Relaxed structures from a DFT study of interstitial O near the interface of amorphous HfO2 on amorphous InGaZnO4

They can include metastable forms and reference structures, such as a clean host or a free molecule. Learned potentials proposed many of the starting structures, and made any amorphous part.

A periodic cell (Ga20Hf40In20O161Zn20), relaxed in HSE06:
261
Lattice="11 0 0 0 11 0 0 0 26.3517" pbc="T T T"
O 7.901 1.063 0.043
O 6.065 8.421 0.089
In 1.716 9.343 0.232
O 4.358 5.746 0.43
O 5.189 0.1 0.483
Ga 0.867 4.345 0.725
O 3.428 8.3 0.667
In 9.552 2.141 0.901
O 10.397 5.626 0.879
Zn 5.232 2.039 1.008
O 0.192 7.995 1.119
O 7.67 9.789 1.505
Zn 6.983 7.496 1.574
O 7.194 5.424 1.682
In 4.844 9.574 1.811
In 1.893 1.048 1.925
In 9.707 9.554 1.868
O 0.75 10.31 1.856
O 0.785 2.856 2.002
O 1.847 5.385 1.979
Zn 7.269 0.594 2.058
O 3.656 2.155 2.214
Ga 9.008 5.517 2.217
In 3.635 6.618 2.199
O 8.782 7.454 2.315
O 6.626 2.421 2.367
Ga 0.647 6.78 2.453
O 9.251 3.674 2.631
O 9.258 0.884 2.662
O 5.361 7.756 2.764
O 3.213 10.447 2.823
Zn 2.954 3.79 2.892
Zn 6.206 4.217 2.912
O 1.98 7.834 3.117
O 5.867 10.844 3.402
O 4.513 4.899 3.458
O 10.47 5.934 3.627
Ga 1.641 9.623 3.572
Zn 4.246 0.927 3.712
Zn 8.167 2.452 3.832
In 0.113 3.859 3.801
O 10.303 9.3 3.923
O 1.233 0.604 4.106
O 7.673 5.984 4.54
In 9.12 7.601 4.517
In 10.204 0.373 4.597
O 2.006 4.025 4.583
In 5.81 7.171 4.723
O 3.704 6.847 4.941
Ga 6.848 10.375 4.857
O 6.797 3.274 5.029
O 7.286 8.643 4.981
O 8.187 0.662 5.24
O 10.229 2.631 5.194
O 3.76 1.684 5.407
O 2.085 9.439 5.429
In 3.649 4.845 5.539
Ga 7.274 4.81 5.905
Zn 5.458 2.155 6.049
In 2.035 0.608 6.097
Ga 3.023 8.026 6.124
O 5.994 0.085 6.344
O 5.646 5.61 6.295
O 9.928 7.497 6.455
O 10.972 10.725 6.493
O 4.759 8.486 6.731
Zn 0.408 8.777 6.76
Ga 10.648 3.032 6.949
Ga 7.766 0.985 7.088
O 0.089 4.753 7.388
O 8.345 4.88 7.404
O 1.834 7.405 7.355
Ga 4.886 10.149 7.486
O 1.02 1.904 7.608
O 3.315 4.45 7.551
Ga 9.779 6.076 7.569
O 6.495 2.26 7.697
Zn 5.563 6.964 7.713
O 3.15 10.723 7.728
O 9.209 2.154 7.77
Zn 1.762 5.582 8.059
O 8.452 10.591 8.079
In 10.406 0.361 8.421
O 7.188 7.27 8.68
O 0.647 9.538 8.842
In 7.816 3.47 8.983
O 5.732 10.421 9.07
Zn 2.039 2.24 9.182
Ga 4.23 4.519 9.227
O 4.494 6.431 9.219
Zn 5.537 1.42 9.35
O 10.28 6.663 9.3
In 7.56 9.178 9.251
Ga 2.41 10.023 9.297
O 3.958 2.661 9.624
O 6.082 4.457 9.963
O 2.38 5.387 10.047
Ga 10.92 8.319 10.043
O 3.641 8.903 10.068
O 2.225 0.482 10.345
O 7.18 1.945 10.292
O 10.161 0.867 10.379
O 9.184 3.931 10.507
In 6.325 6.541 10.535
Ga 3.145 7.105 10.508
O 9.286 8.989 10.556
Ga 9.655 5.678 10.748
O 1.354 2.78 10.939
O 1.395 7.886 11.063
O 6.527 8.693 11.059
O 5.13 0.569 11.229
Ga 4.96 9.663 11.194
In 8.404 0.7 11.355
Zn 0.684 0.578 11.6
In 3.336 1.947 11.645
Ga 1.671 4.455 11.582
O 8.184 6.378 11.577
O 4.522 6.738 11.807
Zn 6.512 3.088 11.85
O 0.019 5.263 11.912
O 3.397 4.012 12.202
O 5.313 1.405 12.427
In 9.862 3.265 12.463
In 8.58 8.413 12.483
O 0.241 9.919 12.567
O 7.994 2.18 12.891
Ga 4.425 5.301 12.906
O 4.37 9.461 12.916
O 8.035 10.48 12.929
Ga 1.024 8.304 12.956
O 10.715 1.536 13.161
O 6.115 4.516 13.152
O 2.504 0.996 13.284
O 10.371 7.473 13.362
O 2.015 6.714 13.459
O 1.063 3.873 13.629
Zn 7.731 5.751 13.666
O 7.278 7.605 13.816
Zn 5.641 8.412 13.814
Zn 10.152 10.708 13.905
O 9.376 4.621 13.978
Hf 0.233 5.728 14.137
Zn 3.234 10.367 14.157
Hf 1.318 2.084 14.496
Hf 7.275 0.998 14.556
O 4.271 5.602 14.734
O 1.849 8.879 14.732
O 5.553 2.291 15.124
Hf 3.004 7.207 15.294
O 8.794 10.89 15.316
Hf 5.633 4.268 15.418
O 0.505 0.289 15.511
O 4.732 8.273 15.519
O 7.333 5.163 15.639
O 8.296 2.357 15.7
O 5.971 10.844 15.722
O 1.651 5.72 15.82
O 2.764 2.604 15.874
O 10.951 2.761 15.938
O 10.196 5.982 15.919
O 3.17 10.812 16.06
Hf 9.156 4.255 16.169
Hf 9.823 1.134 16.526
Hf 4.463 1.24 16.553
Hf 1.271 9.749 16.692
O 7.523 7.833 16.93
Hf 5.978 9.122 16.996
O 10.779 8.25 17.116
O 2.387 7.881 17.161
O 5.372 4.371 17.363
Hf 0.581 6.406 17.432
Hf 1.713 3.315 17.522
O 10.867 4.324 17.671
O 10.263 10.579 17.777
O 5.838 1.533 18.036
O 8.298 4.609 17.957
O 5.156 7.528 18.069
Hf 8.994 8.692 18.123
Hf 6.757 6.116 18.158
O 9.264 1.936 18.307
O 3.436 2.286 18.284
O 7.508 10.09 18.293
O 2.091 10.267 18.392
O 4.87 10.084 18.501
O 2.086 5.13 18.554
O 0.968 1.949 18.713
Hf 3.503 8.533 19.027
Hf 5.203 3.255 19.163
Hf 9.791 3.721 19.287
O 10.579 6.169 19.324
O 8.132 7.169 19.259
Hf 6.269 0.28 19.689
Hf 9.826 0.399 19.652
Hf 2.559 0.83 19.707
O 5.828 5.305 19.733
O 1.657 7.769 19.711
O 9.988 9.103 19.912
O 6.813 2.524 20.193
O 4.547 1.29 20.385
Hf 1.361 5.766 20.361
O 8.632 4.735 20.54
O 2.98 9.932 20.626
O 8.128 0.067 20.69
O 0.581 0.188 20.675
O 0.38 4.051 20.725
O 4.237 7.63 20.693
O 9.731 2.157 20.762
O 4.155 3.848 20.802
Hf 9.249 6.624 20.939
Hf 0.798 9.117 21.044
O 2.275 2.031 21.384
O 5.991 9.96 21.438
Hf 4.656 5.744 21.588
O 0.142 7.05 21.748
Hf 7.481 3.585 21.759
Hf 0.392 2.269 21.886
O 7.941 7.835 21.865
O 2.524 5.929 21.978
Hf 4.117 2.347 22.325
O 6.493 5.253 22.298
Hf 4.187 9.235 22.26
Hf 7.907 9.79 22.324
O 10.083 9.588 22.539
O 2.082 8.688 22.606
O 4.027 0.24 22.849
O 6.148 2.441 22.901
O 8.928 5.631 22.864
O 5.091 7.416 23.105
O 8.701 2.917 23.234
O 4.142 4.301 23.215
Hf 1.529 6.964 23.44
O 0.607 0.841 23.462
O 0.395 3.413 23.542
Hf 7.237 6.762 23.573
O 8.506 0.152 23.95
O 7.263 8.81 24.071
O 3.252 2.13 24.304
Hf 9.684 4.426 24.345
Hf 10.384 10.438 24.352
O 3.959 9.286 24.512
O 6.115 0.333 24.588
Hf 7.324 1.998 24.566
O 0.082 6.038 24.583
O 2.948 6.353 24.692
Hf 4.122 0.256 24.873
O 5.887 5.868 24.896
O 0.611 8.652 24.885
Hf 1.196 2.071 25.015
Hf 3.985 4.371 25.175
O 8.488 6.391 25.253
Hf 4.566 7.437 25.323
O 8.221 3.624 25.579
O 5.545 3.103 25.758
Hf 10.157 7.298 25.849
Hf 7.276 10.033 25.768
O 10.79 0.805 25.916
O 10.724 3.341 25.948
O 9.298 9.268 25.861
O 2.243 3.708 26.003
O 2.378 0.399 26.125
Zn 6.825 4.815 26.24

A periodic cell (Ga20Hf40In20O161Zn20, charge -1, net moment 1 μB), relaxed in HSE06:
261
Lattice="11 0 0 0 11 0 0 0 26.3517" pbc="T T T"
O 7.952 1.097 0.037
O 6.088 8.436 0.094
In 1.733 9.354 0.239
O 4.351 5.773 0.447
O 5.228 0.102 0.478
Ga 0.854 4.348 0.72
O 3.445 8.318 0.677
O 10.4 5.632 0.86
Zn 5.265 2.044 1.022
In 9.623 2.105 0.952
O 0.194 8.006 1.119
O 7.711 9.809 1.494
Zn 6.994 7.485 1.573
O 7.209 5.42 1.68
In 4.867 9.578 1.815
In 1.915 1.043 1.943
In 9.727 9.551 1.902
O 0.766 10.311 1.864
O 0.766 2.832 1.978
O 1.849 5.377 1.971
Zn 7.31 0.608 2.061
O 3.674 2.141 2.203
Ga 9.021 5.513 2.207
In 3.655 6.61 2.257
O 8.795 7.453 2.31
O 6.668 2.414 2.368
Ga 0.659 6.778 2.441
O 9.269 3.671 2.623
O 9.293 0.863 2.699
O 5.39 7.759 2.768
O 3.239 10.447 2.833
Zn 2.969 3.782 2.857
Zn 6.266 4.197 2.946
O 1.988 7.838 3.092
O 4.542 4.835 3.427
O 5.9 10.844 3.37
O 10.481 5.929 3.611
Ga 1.66 9.625 3.575
Zn 4.283 0.931 3.72
In 0.12 3.85 3.804
Zn 8.239 2.439 3.889
O 10.329 9.282 3.946
O 1.259 0.609 4.109
O 2.015 4.003 4.541
O 7.68 5.956 4.535
In 9.136 7.57 4.517
In 10.247 0.346 4.657
In 5.826 7.178 4.742
O 3.71 6.778 4.818
Ga 6.893 10.366 4.819
O 7.324 8.633 4.947
O 6.819 3.246 5.029
O 10.182 2.63 5.176
O 8.233 0.62 5.277
O 3.792 1.73 5.392
O 2.088 9.404 5.406
In 3.682 4.779 5.503
Ga 7.278 4.785 5.907
Ga 3.01 7.946 6.012
In 2.073 0.636 6.109
Zn 5.521 2.08 6.067
O 5.971 0.047 6.248
O 5.647 5.588 6.269
O 9.899 7.45 6.458
O 0.052 10.754 6.542
O 4.776 8.385 6.609
Zn 0.397 8.727 6.74
Ga 10.64 2.997 6.947
Ga 7.87 0.902 7.149
O 1.853 7.279 7.226
O 0.063 4.733 7.343
O 8.314 4.814 7.42
Ga 4.923 10.051 7.379
O 1.105 2.006 7.527
O 3.346 4.429 7.508
Ga 9.739 6.022 7.567
O 6.539 2.126 7.726
Zn 5.536 6.914 7.717
O 3.199 10.634 7.658
O 9.253 2.112 7.825
Zn 1.763 5.495 7.991
O 8.604 10.527 8.111
In 10.577 0.326 8.564
O 7.174 7.214 8.671
O 0.594 9.25 8.701
O 5.87 10.299 8.883
In 7.746 3.376 9.013
Zn 2.106 2.19 9.176
Ga 4.231 4.481 9.21
O 4.458 6.38 9.208
In 7.598 9.122 9.223
Ga 2.346 9.905 9.158
O 10.219 6.557 9.311
Zn 5.414 1.241 9.358
O 3.957 2.675 9.591
O 1.541 0.373 9.803
O 6.086 4.458 9.979
Ga 10.887 8.195 10.017
O 3.534 8.797 9.986
O 2.338 5.296 10.055
O 6.953 1.896 10.391
O 10.008 0.955 10.454
O 9.077 3.874 10.543
In 6.296 6.543 10.531
Ga 3.076 7.023 10.492
O 9.291 8.931 10.566
O 4.395 0.347 10.793
Ga 9.604 5.604 10.768
O 1.52 2.597 11.046
O 6.447 8.702 11.027
O 1.337 7.808 11.083
Ga 4.82 9.621 11.135
In 8.264 0.672 11.357
Zn 0.642 0.654 11.564
Ga 1.699 4.327 11.62
O 8.159 6.364 11.598
In 3.556 1.914 11.778
O 4.479 6.723 11.787
Zn 6.528 3.149 11.91
O 0.001 5.128 11.895
O 3.471 3.985 12.226
In 9.825 3.237 12.478
In 8.568 8.406 12.476
O 0.268 9.967 12.578
O 8.032 2.19 12.896
Ga 4.43 5.325 12.927
Ga 1.002 8.323 12.944
O 4.327 9.422 12.905
O 7.979 10.453 12.934
O 5.476 1.581 12.961
O 10.74 1.568 13.214
O 6.135 4.572 13.207
O 2.53 0.991 13.33
O 10.369 7.451 13.33
O 2.007 6.744 13.478
O 1.152 3.897 13.653
Zn 7.752 5.781 13.685
O 7.279 7.63 13.837
Zn 5.647 8.445 13.788
Zn 10.105 10.744 13.866
O 9.386 4.628 13.997
Hf 0.253 5.723 14.132
Zn 3.236 10.355 14.169
Hf 7.191 1.075 14.54
Hf 1.328 2.083 14.506
O 4.263 5.64 14.751
O 1.822 8.898 14.756
O 5.523 2.362 15.225
Hf 2.997 7.246 15.302
O 8.757 10.956 15.275
O 0.488 0.316 15.535
Hf 5.638 4.338 15.456
O 4.735 8.307 15.517
O 8.26 2.418 15.7
O 7.34 5.229 15.678
O 5.939 10.893 15.748
O 1.664 5.743 15.836
O 2.754 2.6 15.92
O 10.941 2.792 15.943
O 10.214 6.008 15.914
O 3.151 10.815 16.082
Hf 9.159 4.285 16.175
Hf 9.789 1.166 16.497
Hf 4.436 1.25 16.604
Hf 1.262 9.786 16.696
O 7.52 7.872 16.941
Hf 5.969 9.16 16.993
O 10.772 8.278 17.13
O 2.387 7.909 17.178
O 5.376 4.448 17.401
Hf 0.583 6.437 17.431
Hf 1.702 3.336 17.539
O 10.869 4.358 17.679
O 10.224 10.614 17.766
O 8.303 4.649 17.972
O 5.841 1.586 18.063
O 5.157 7.58 18.087
Hf 8.99 8.734 18.128
Hf 6.763 6.157 18.168
O 9.261 1.974 18.297
O 3.433 2.32 18.322
O 7.486 10.122 18.302
O 2.066 10.302 18.416
O 4.847 10.149 18.486
O 2.089 5.154 18.566
O 0.959 1.981 18.745
Hf 3.499 8.577 19.034
Hf 5.21 3.302 19.183
Hf 9.789 3.75 19.287
O 10.587 6.205 19.331
O 8.142 7.21 19.271
Hf 9.841 0.441 19.643
Hf 6.276 0.322 19.693
Hf 2.562 0.862 19.732
O 1.665 7.802 19.728
O 5.833 5.357 19.756
O 9.997 9.149 19.912
O 6.821 2.574 20.213
O 4.557 1.324 20.41
Hf 1.366 5.796 20.366
O 8.633 4.769 20.537
O 2.991 9.97 20.639
O 8.141 0.102 20.687
O 0.585 0.225 20.694
O 0.377 4.089 20.742
O 4.242 7.671 20.701
O 9.739 2.191 20.752
O 4.161 3.883 20.819
Hf 9.257 6.648 20.942
Hf 0.798 9.152 21.052
O 2.281 2.064 21.407
O 6.005 9.987 21.438
Hf 4.663 5.784 21.598
Hf 7.502 3.627 21.778
O 0.145 7.079 21.757
Hf 0.391 2.302 21.893
O 7.956 7.858 21.876
O 2.532 5.961 21.982
Hf 4.131 2.379 22.341
O 6.494 5.283 22.315
Hf 4.199 9.263 22.269
Hf 7.918 9.816 22.318
O 10.101 9.602 22.541
O 2.092 8.72 22.611
O 4.049 0.267 22.861
O 6.172 2.48 22.918
O 8.921 5.634 22.862
O 5.097 7.441 23.109
O 8.758 2.911 23.206
O 4.146 4.327 23.232
Hf 1.538 6.995 23.445
O 0.613 0.865 23.465
O 0.424 3.438 23.552
Hf 7.236 6.79 23.586
O 8.529 0.177 23.937
O 7.258 8.848 24.064
O 3.263 2.148 24.316
Hf 9.696 4.444 24.337
Hf 10.401 10.449 24.354
O 3.977 9.311 24.52
O 6.141 0.367 24.593
Hf 7.377 2.009 24.551
O 0.086 6.06 24.574
O 2.95 6.383 24.7
Hf 4.146 0.28 24.886
O 5.886 5.9 24.912
O 0.632 8.669 24.887
Hf 1.21 2.08 25.019
Hf 3.982 4.395 25.192
O 8.492 6.447 25.246
Hf 4.567 7.459 25.347
O 8.186 3.687 25.5
O 5.528 3.136 25.79
Hf 10.165 7.322 25.843
O 9.309 9.284 25.836
Hf 7.292 10.055 25.772
O 10.827 0.794 25.926
O 10.703 3.334 25.943
O 2.232 3.728 26
O 2.404 0.408 26.134
Zn 6.793 4.809 26.253

A periodic cell (Ga20Hf40In20O161Zn20, charge -1, net moment 1 μB), relaxed in HSE06:
261
Lattice="11 0 0 0 11 0 0 0 26.3517" pbc="T T T"
O 7.924 1.101 0.06
O 6.06 8.43 0.118
In 1.723 9.336 0.244
O 4.343 5.754 0.444
O 5.21 0.104 0.483
Ga 0.84 4.337 0.722
O 3.433 8.3 0.677
In 9.615 2.098 0.945
O 10.379 5.611 0.875
Zn 5.237 2.042 1.026
O 0.194 7.979 1.128
O 7.68 9.803 1.512
Zn 6.973 7.475 1.584
O 7.19 5.411 1.685
In 4.855 9.571 1.812
In 1.896 1.036 1.923
In 9.708 9.534 1.882
O 0.75 10.299 1.861
O 0.739 2.824 1.981
O 1.834 5.366 1.978
Zn 7.284 0.612 2.055
O 3.647 2.146 2.211
Ga 9.002 5.505 2.224
In 3.636 6.611 2.23
O 8.777 7.444 2.313
O 6.621 2.415 2.397
Ga 0.648 6.768 2.462
O 9.275 0.859 2.679
O 9.241 3.664 2.652
O 5.363 7.751 2.781
O 3.219 10.441 2.822
Zn 2.952 3.785 2.875
Zn 6.224 4.212 2.945
O 1.981 7.828 3.109
O 4.511 4.867 3.446
O 5.867 10.843 3.375
O 10.465 5.923 3.627
Ga 1.647 9.619 3.573
Zn 4.25 0.926 3.72
In 0.102 3.842 3.809
Zn 8.171 2.44 3.877
O 10.308 9.281 3.929
O 1.242 0.6 4.104
O 7.663 5.974 4.54
In 9.118 7.585 4.522
In 10.217 0.356 4.612
O 1.997 4.003 4.558
In 5.798 7.186 4.752
Ga 6.865 10.375 4.817
O 3.679 6.802 4.89
O 7.299 8.644 4.959
O 6.786 3.265 5.053
O 8.197 0.655 5.235
O 10.22 2.615 5.204
O 3.754 1.704 5.404
O 2.09 9.421 5.415
In 3.647 4.808 5.524
Ga 7.268 4.807 5.916
In 2.043 0.605 6.106
Zn 5.458 2.128 6.084
Ga 3.002 7.98 6.08
O 5.973 0.077 6.269
O 5.634 5.603 6.284
O 9.921 7.473 6.457
O 0 10.715 6.489
O 4.766 8.431 6.641
Zn 0.402 8.754 6.772
Ga 10.63 3.013 6.97
Ga 7.772 0.934 7.101
O 1.829 7.364 7.323
O 0.09 4.734 7.377
O 8.353 4.837 7.396
Ga 4.902 10.096 7.408
O 3.307 4.444 7.526
O 1.016 1.894 7.623
Ga 9.771 6.047 7.568
O 6.495 2.177 7.734
Zn 5.536 6.942 7.721
O 3.172 10.674 7.69
O 9.198 2.123 7.784
O 8.508 10.536 8.04
Zn 1.76 5.554 8.073
In 10.431 0.344 8.431
O 7.193 7.224 8.643
O 0.637 9.485 8.805
O 5.84 10.325 8.919
In 7.776 3.43 9.01
Zn 2.039 2.212 9.222
Ga 4.242 4.481 9.195
O 4.457 6.407 9.205
In 7.58 9.129 9.219
O 10.292 6.636 9.291
Ga 2.409 9.982 9.258
Zn 5.511 1.31 9.392
O 3.943 2.654 9.586
O 6.087 4.486 9.844
Ga 10.922 8.292 10.038
O 3.627 8.835 9.991
O 2.373 5.339 10.08
O 2.147 0.437 10.275
O 10.135 0.85 10.38
O 7.107 1.951 10.39
O 9.209 3.9 10.464
In 6.328 6.516 10.502
Ga 3.136 7.065 10.509
O 9.285 8.955 10.541
Ga 9.673 5.641 10.734
O 1.348 2.706 10.992
O 6.487 8.666 11.034
O 4.916 0.467 11.067
O 1.391 7.866 11.065
Ga 4.905 9.665 11.129
In 8.379 0.657 11.345
Zn 0.692 0.59 11.585
Ga 1.721 4.365 11.623
O 8.194 6.347 11.553
In 3.482 1.798 11.655
O 4.534 6.667 11.81
O 0.034 5.205 11.902
Zn 6.544 2.948 12.042
O 3.48 3.888 12.186
In 9.937 3.238 12.415
In 8.574 8.385 12.47
O 0.25 9.926 12.559
O 4.267 9.343 12.84
O 8.162 2.143 12.898
Ga 4.461 5.211 12.89
O 8.086 10.432 12.924
Ga 1.023 8.316 12.951
O 5.558 1.497 13.104
O 10.8 1.539 13.182
O 6.167 4.492 13.187
O 2.578 0.971 13.315
O 10.372 7.454 13.328
O 2.002 6.719 13.46
O 1.155 3.896 13.62
Zn 7.774 5.723 13.63
Zn 5.578 8.263 13.606
O 7.255 7.563 13.79
Zn 10.126 10.728 13.862
O 9.408 4.598 13.97
Hf 0.233 5.717 14.116
Zn 3.291 10.332 14.152
Hf 1.38 2.08 14.477
Hf 7.257 1.058 14.565
O 4.259 5.589 14.705
O 1.832 8.874 14.749
O 5.622 2.37 15.286
Hf 2.972 7.187 15.274
O 8.834 10.937 15.307
O 4.726 8.242 15.405
O 0.58 0.315 15.515
Hf 5.656 4.34 15.466
O 8.341 2.406 15.7
O 7.356 5.237 15.658
O 1.659 5.698 15.832
O 6.013 10.88 15.773
O 2.814 2.591 15.888
O 0.027 2.784 15.939
O 10.208 6.017 15.899
O 3.273 10.762 16.065
Hf 9.164 4.281 16.17
Hf 9.886 1.153 16.507
Hf 4.472 1.27 16.593
Hf 1.294 9.778 16.703
Hf 5.847 9.095 16.841
O 7.502 8.054 16.961
O 10.79 8.28 17.135
O 2.391 7.892 17.157
O 5.389 4.429 17.408
Hf 0.579 6.429 17.425
Hf 1.722 3.357 17.495
O 10.868 4.361 17.652
O 10.41 10.626 17.787
O 8.299 4.655 17.958
O 5.099 7.486 17.993
O 5.832 1.537 18.092
Hf 9.036 8.782 18.142
Hf 6.734 6.156 18.2
O 9.304 1.991 18.274
O 3.456 2.326 18.296
O 2.205 10.309 18.375
O 5.042 10.013 18.535
O 2.082 5.164 18.558
O 7.898 10.405 18.552
O 1.014 2.028 18.727
Hf 3.512 8.553 19.034
Hf 5.205 3.273 19.18
O 8.13 7.228 19.238
Hf 9.799 3.776 19.279
O 10.582 6.181 19.319
Hf 9.671 0.431 19.625
Hf 2.539 0.879 19.714
O 1.659 7.809 19.721
Hf 6.298 0.307 19.761
O 5.833 5.354 19.763
O 9.98 9.053 19.963
O 6.819 2.562 20.21
O 4.542 1.314 20.409
Hf 1.359 5.792 20.364
O 8.62 4.79 20.525
O 0.512 0.212 20.632
O 2.975 9.966 20.638
O 9.699 2.211 20.725
O 0.379 4.077 20.742
O 4.241 7.651 20.69
O 4.155 3.869 20.814
O 8.103 0.192 20.912
Hf 9.25 6.678 20.919
Hf 0.783 9.163 21.05
O 2.259 2.037 21.418
O 5.986 9.95 21.458
Hf 4.655 5.765 21.61
Hf 7.524 3.605 21.769
O 0.141 7.055 21.755
Hf 0.357 2.268 21.869
O 7.931 7.84 21.888
O 2.528 5.954 21.98
Hf 4.119 2.365 22.336
O 6.487 5.248 22.318
Hf 4.178 9.253 22.265
Hf 7.899 9.795 22.381
O 2.071 8.713 22.615
O 10.078 9.572 22.577
O 4.038 0.257 22.863
O 6.166 2.471 22.915
O 8.918 5.611 22.855
O 5.079 7.418 23.106
O 8.758 2.875 23.211
O 4.132 4.314 23.231
Hf 1.524 6.983 23.44
O 0.59 0.841 23.457
O 0.409 3.411 23.537
Hf 7.234 6.754 23.582
O 8.516 0.136 24.01
O 7.238 8.805 24.11
O 3.25 2.137 24.318
Hf 9.688 4.428 24.328
Hf 10.402 10.426 24.374
O 3.967 9.298 24.518
O 6.129 0.347 24.594
Hf 7.361 1.995 24.551
O 0.083 6.039 24.582
O 2.94 6.373 24.702
Hf 4.133 0.268 24.885
O 5.877 5.886 24.913
O 0.619 8.649 24.9
Hf 1.195 2.075 24.999
Hf 3.967 4.383 25.191
O 8.489 6.419 25.246
Hf 4.564 7.449 25.334
O 8.172 3.674 25.493
O 5.514 3.125 25.793
Hf 7.282 10.046 25.788
O 10.822 0.793 25.931
O 10.693 3.328 25.938
Hf 10.157 7.293 25.856
O 9.306 9.264 25.881
O 2.218 3.715 26.003
O 2.392 0.389 26.132
Zn 6.786 4.797 26.253
